Compound & System & Theory & Remark & Result \\
\hline
substitutional gold on an ruthenium site in a-Ru₇₂B₂₈ & mean over sites & DFT-r2SCAN & not checked against measurements; a learned potential made the glass; some hops differ from the host atom's; sites were chosen for an easy hop of the host's atom & solute–vacancy binding energy for an adjacent Ru vacancy (positive = attraction) 0.42 eV \\
substitutional beryllium on an ruthenium site in a-Ru₃₇Ta₃₇N₂₆ & mean over sites & DFT-r2SCAN & not checked against measurements; a learned potential made the glass; only 1 site gave a value; sites were chosen for an easy hop of the host's atom & solute–vacancy binding energy for an adjacent Ru vacancy (positive = attraction) 0.49 eV; relative activation energy for vacancy hopping vs Ru (barrier difference less binding) -1.31 eV \\
substitutional indium on an ruthenium site in a-Ru₇₂B₂₈ & mean over sites & RPBE on r2SCAN geometries & not checked against measurements; a learned potential made the glass; some hops differ from the host atom's; sites were chosen for an easy hop of the host's atom & solute–vacancy binding energy for an adjacent Ru vacancy (positive = attraction) 0.57 eV \\
substitutional zinc on an ruthenium site in a-Ru₅₀Zr₅₀ & mean over sites & DFT-r2SCAN & not checked against measurements; a learned potential made the glass; some hops differ from the host atom's; sites were chosen for an easy hop of the host's atom & solute–vacancy binding energy for an adjacent Ru vacancy (positive = attraction) -0.15 eV \\